First-principles data

Crystal & Case & Method & Remark & Nuclear quadrupole coupling constant C_Q of ¹⁷O [MHz] & Quadrupole asymmetry parameter η \\
\hline
amorphous InGaZnO$_4$ (a-InGaZnO$_4$) & O atom (bonded to 1 In, 1 Ga and 2 Zn; 2.68 Å from the defect) at interstitial H (charge +1; as a hydroxyl; nearest metals Ga at 2.3 Å, Zn at 2.6 Å, In at 2.8 Å, In at 2.9 Å and In at 3.0 Å) & r2SCAN & such values missed their lab check; a learned potential made the glass; includes a lasting rearrangement of the glass & 3.37 & 0.37 \\